{"compound": "BaMg2Rh4Ge2", "space_group": "P4/mmm", "method": "r2SCAN", "magnetic moment [μB/atom]": 0.00}